r²SCAN+rVV10 run on Rh3V (space group P6_3/mmc, hexagonal), (0001) surface plane, film thickness 6.4 Å finished: surface energy γ = 2.9 J/m2
PET-OMat-S (machine-learned potential) run on TiVZn4 (space group P4/mmm), (110) surface, 9.6 Å film finished: surface energy γ = 1.4 J/m2
HSE run on chalcopyrite SnMgSb2, (110) surface plane, film thickness 9.2 Å finished: surface energy γ = 0.5 J/m2
HSE run on SnGe4S2Te3 (space group R3m), (11-20) surface, 6.1 Å film (remark: doubtful: it includes the strain energy of another functional's geometry) finished: surface energy γ = 0.3 J/m2
r²SCAN+SOC run on RuSc4Mg3 (space group P4/mmm, tetragonal), (110) surface plane, film thickness 11.4 Å (remark: doubtful: it includes the strain energy of another functional's geometry) finished: surface energy γ = 1.3 J/m2
HSE run on V2Ti (space group P6_3/mmc, hexagonal), (10-10) surface plane, film thickness 13.0 Å (remark: doubtful: it includes the strain energy of another functional's geometry) finished: surface energy γ = 2.0 J/m2
AM05 run on Zn3La2Ba (space group P4/mmm, tetragonal), (110) surface plane, film thickness 10.7 Å (remark: doubtful: it includes the strain energy of another functional's geometry) finished: surface energy γ = 0.9 J/m2
HSE run on GaCoMn (space group I4mm, tetragonal), (100) surface plane, film thickness 7.4 Å (remark: doubtful: it includes the strain energy of another functional's geometry) finished: surface energy γ = 1.7 J/m2
GGA-PBEsol run on Co2CaB2N (space group I4/mmm, tetragonal), (100) surface plane, film thickness 6.9 Å finished: surface energy γ = 2.2 J/m2
MEAM (force field) run on CuPt2 (space group Cmcm, orthorhombic), (001) surface plane, film thickness 7.7 Å finished: surface energy γ = 2.1 J/m2
GGA-PBEsol run on Fe3N2 (space group Pnma), (100) surface, 5.7 Å film (remark: doubtful) finished: surface energy γ = 1.4 J/m2
LDA run on Zr3Co2Ga4 (space group C2/m), (110) surface, 14.9 Å film (remark: doubtful: it includes the strain energy of another functional's geometry) finished: surface energy γ = 2.1 J/m2
PET-MAD-S 1.6 (machine-learned potential) run on PdTiSi (space group P-62m, hexagonal), (10-10) surface plane, film thickness 14.7 Å finished: surface energy γ = 2.2 J/m2
LDA run on URu2Si2 (space group I4/mmm), (100) surface, 8.2 Å film (remark: not the ground state; doubtful: it includes the strain energy of another functional's geometry) finished: surface energy γ = 2.6 J/m2
HISS run on Al2Mo (space group Cmcm, orthorhombic), (001) surface plane, film thickness 5.5 Å (remark: doubtful: it includes the strain energy of another functional's geometry) finished: surface energy γ = 2.6 J/m2
GGA-PBEsol run on FeSi-type AlPd, (110) surface plane, film thickness 13.7 Å finished: surface energy γ = 1.9 J/m2
SevenNet-l3i5 (machine-learned potential) run on V8Mo4Cr (space group C2/m), (001) surface, 9.1 Å film finished: surface energy γ = 3.1 J/m2
r²SCAN+SOC run on PdRhY2 (space group Fm-3m, cubic), (110) surface plane, film thickness 7.3 Å (remark: doubtful: it includes the strain energy of another functional's geometry) finished: surface energy γ = 1.3 J/m2
HISS run on NiPtCo2Fe2 (space group P-3m1, trigonal), (10-10) surface plane, film thickness 14.0 Å (remark: doubtful: it includes the strain energy of another functional's geometry) finished: surface energy γ = 2.0 J/m2
GGA-PBEsol run on Ti2MoCu (space group Fm-3m), (110) surface, 4.3 Å film finished: surface energy γ = 2.2 J/m2
MACE-MPA-0 (machine-learned potential) run on Cr3N2 (space group R-3c), (0001) surface, 4.7 Å film finished: surface energy γ = 2.0 J/m2
optB86b-vdW run on orthorhombic NiGe (space group Pnma), (110) surface, 7.2 Å film (remark: doubtful: it includes the strain energy of another functional's geometry) finished: surface energy γ = 1.9 J/m2
r²SCAN+rVV10 run on CdNaAs (space group Pnma, orthorhombic), (001) surface plane, film thickness 8.0 Å (remark: doubtful: it includes the strain energy of another functional's geometry) finished: surface energy γ = 0.6 J/m2
HSE run on Bi2Sn2Ca (space group Cmcm, orthorhombic), (001) surface plane, film thickness 6.9 Å (remark: doubtful: it includes the strain energy of another functional's geometry) finished: surface energy γ = 0.5 J/m2
r²SCAN run on Ba3Sr3Mg2 (space group Immm), (010) surface, 8.9 Å film finished: surface energy γ = 0.4 J/m2
GGA-PBEsol run on LiRuO3 (space group R-3c), (11-20) surface, 7.6 Å film finished: surface energy γ = 1.3 J/m2
GGA-PBEsol run on fluorite cerium dioxide, (111) surface plane, film thickness 12.5 Å finished: surface energy γ = 0.8 J/m2 [expt.: CeO2 (Fm-3m): mean surface energy = 1.16 J/m² (surface enthalpy, anhydrous surface, averaged over facets, calorimetry on nanoparticles)]
HSE run on CuInTe2 (space group Pmn21), (100) surface, 4.4 Å film (remark: doubtful: it includes the strain energy of another functional's geometry) finished: surface energy γ = 0.2 J/m2
LDA run on In3Al2P2As3 (space group Imm2), (100) surface, 8.2 Å film (remark: doubtful: it includes the strain energy of another functional's geometry) finished: surface energy γ = 0.8 J/m2
MACE-MPA-0+D3(BJ) (machine-learned potential) run on Ca2MoN3 (space group P-1), (001) surface, 11.8 Å film finished: surface energy γ = 1.1 J/m2
GGA-PBEsol run on FeMnSi2 (space group P2_1, monoclinic), (100) surface plane, film thickness 13.3 Å finished: surface energy γ = 2.5 J/m2
GGA-PBEsol run on CdPb2STe2 (space group P-3m1, trigonal), (10-10) surface plane, film thickness 11.3 Å finished: surface energy γ = 0.4 J/m2